Simulation summary

crystal  case  theory  remark  result
amorphous indium-gallium oxide (1:5 In:Ga)  Ga atom (bonded to 4 O and 1 H; to 5 O without the defect; 2.02 Å from the defect) at an O vacancy holding two H (charge +2; as one H on metal and a hydroxyl; the missing O was bonded to 3 Ga; nearest metals Ga at 1.8 Å, Ga at 2.1 Å, Ga at 2.1 Å, Ga at 3.1 Å and Ga at 3.6 Å)  LAK on r2SCAN geometries  such values missed their lab check; a learned potential made the glass  ⁷¹Ga quadrupole coupling constant (C_Q) -29.0 MHz
amorphous Ga-Zn oxide (Ga:Zn = 1:1)  Ga atom (bonded to 4 O; 3.04 Å from the defect) at interstitial H (charge +1; as a hydroxyl; nearest metals Ga at 2.4 Å, Ga at 2.5 Å, Zn at 2.8 Å, Zn at 2.8 Å and Ga at 3.0 Å)  HSE06 on r2SCAN geometries  such values missed their lab check; a learned potential made the glass  ⁷¹Ga quadrupole coupling constant (C_Q) 12.8 MHz
amorphous gallium-zinc oxide (5:1 Ga:Zn)  Ga atom (bonded to 4 O; 3.82 Å from the defect) at an O vacancy with one H 4.0 Å away (charge +1; as H on metal; the missing O was bonded to 3 Ga; the metals nearest to the vacant site are Ga at 1.7 Å, Ga at 2.1 Å, Ga at 2.4 Å, Ga at 3.0 Å and Ga at 3.4 Å)  LAK on r2SCAN geometries  such values missed their lab check; a learned potential made the glass; includes a lasting rearrangement of the glass  ⁷¹Ga quadrupole coupling constant (C_Q) -16.7 MHz
amorphous In-Ga-Zn oxide (In:Ga:Zn = 1:4:1)  Ga atom (with a share of the trapped electrons; neighbours O at 1.85, 1.87 and 1.96 Å; nearest metal Ga at 2.42 Å; 1.59 Å from the defect) at an O vacancy holding one H (charge -1; as H on metal; the missing O was bonded to 3 Ga; nearest metals Ga at 1.6 Å, Ga at 1.7 Å, Ga at 2.1 Å, Ga at 3.4 Å and Ga at 3.5 Å)  HSE06 on r2SCAN geometries  such values missed their lab check; a learned potential made the glass; metals trap two of the electrons, and in HSE06 such forms are almost never as stable as charge +1; the sign means little, as η is near 1  ⁷¹Ga quadrupole coupling constant (C_Q) 13.7 MHz; quadrupolar asymmetry parameter η_Q 0.82